Simulation summary

N on O's site in amorphous InGaZnO4 of low density (5.24 g/cm³), at an O site originally bonded to Ga at 1.82 Å, Zn at 1.90 Å, In at 2.11 Å
functional: HSE06 (relaxed in HSE06)
remark: a learned potential made the glass; not checked against measurements, and a related check on crystals missed; one site in one model; includes a lasting rearrangement of the glass
(-/0) defect level below the bottom of the conduction band: 0.91 eV
(-/+) defect level above the top of the valence band: 1.48 eV
(-/0) defect level above the top of the valence band: 1.82 eV